DFT results

compound	method	remark	Δ‡H at 298 K (singlet PES, referenced to separated reactants) [kJ mol⁻¹]
Rh(CH2CHCH2)3 + Zn(C2H5)2 → Rh(CH2CHCH2)2(C2H5) + Zn(CH2CHCH2)(C2H5) (gas-phase ligand exchange)	ωB97M-V//ωB97X-D3(BJ)	not checked against measurements; the saddle lies below the separated products; part of the path wasn't followed, so the barrier may be higher; a lower saddle may exist	33.3